Crystal & Space group & Functional & Enthalpy of formation [eV/atom] \\
\hline
ZnNi₅ & Cmmm, No. 65 & rVV10 & -0.08 \\